| Crystal | Symmetry | Theory | Magnetic moment [μB per atom] |
|---|---|---|---|
| Li3CaMgGe4 | Amm2, no. 38 | r2SCAN meta-GGA | 0.00 |
| TiBeC | P63/mmc, no. 194 | r2SCAN meta-GGA | 0.00 |
| RhBO3 | P6322, no. 182 | r2SCAN meta-GGA | 0.00 |
| PdPtSe3 | P2/c, no. 13 | r2SCAN+rVV10 | 0.00 |
| BaMgTaN3 | C2/c, no. 15 | r2SCAN meta-GGA | 0.00 |
| Sr2Rh5B4 | Fmmm, no. 69 | r2SCAN meta-GGA | 0.00 |
| Mg2RhAg | Fm-3m, no. 225 | GGA-PBEsol | 0.00 |
| NaLaAl4Si4 | P2/m, no. 10 | r2SCAN meta-GGA | 0.00 |
| Mn3TiO8 | Pm, no. 6 | r2SCAN+U | 0.00 |
| xenotime-type ScPO4 | - | r2SCAN+rVV10 | 0.00 |
| MnCu7 | I4/mmm, no. 139 | r2SCAN meta-GGA | 0.53 |
| Sr4Cu2O7 | P21/c, no. 14 | r2SCAN+U | 0.00 |
| AlTiN2 | R-3m | r2SCAN meta-GGA | 0.00 |
| IrGaSi6 | R-3m | r2SCAN meta-GGA | 0.00 |
| K2AsP | P212121, no. 19 | HSE06 hybrid DFT | 0.00 |
| Cu6SnTa6SiO22 | R-3 | r2SCAN+U | 0.00 |